First-principles data

| crystal | symmetry | system | functional | remark | formation energy [eV] |
|---|---|---|---|---|---|
| Pb2ZrTiO6 | Cm | neutral O vacancy (next to 1 Pb, 1 Ti and 1 Zr), 40-atom cell, from the pure elements | MACE-MPA-0 (machine-learned potential) | - | 4.68 |
| ordered PbS₀.₂₅Se₀.₂₅Te₀.₅ | R3̄m, no. 166 | point defect V_Se[0], 32 atoms per supercell, pure elements as reference | PBEsol | - | 2.25 |
| Sc₅O₂ | P1̄, no. 2 | point defect V_Sc[0] (site 3 of 3), 28-atom supercell, Sc-rich conditions | MS-B86bl | doubtful: it includes the strain energy of another functional's geometry | 1.81 |
| Cd₄Hg₃Te₇ | P1, no. 1 | point defect Cd_Hg[0] (site 3 of 3), 28 atoms per supercell, pure elements as reference | rVV10 | doubtful: it includes the strain energy of another functional's geometry | -0.68 |
| W3Se2Te4 | P-6m2 | neutral Te vacancy (site 1 of 2), 36-atom cell, from the pure elements | r2SCAN | doubtful: it includes the strain energy of another functional's geometry | 2.24 |
| ordered PbSe₀.₃₇₅Te₀.₆₂₅ | P4̄m2, no. 115 | point defect Teᵢ[0], 32 atoms per supercell, pure elements as reference | HSE06 | doubtful: it includes the strain energy of another functional's geometry | 1.54 |
| ordered Hf₀.₅Zr₀.₅O₂ | I4₁md, no. 109 | point defect V_O[0] (site 1 of 5), 24 atoms per supercell, pure elements as reference | optB86b-vdW | doubtful: it includes the strain energy of another functional's geometry | 6.28 |
| ZrCo₅ | F4̄3m, no. 216 | point defect V_Co[0] (16-fold site), 24-atom supercell, Co-rich conditions | GAM | - | 3.21 |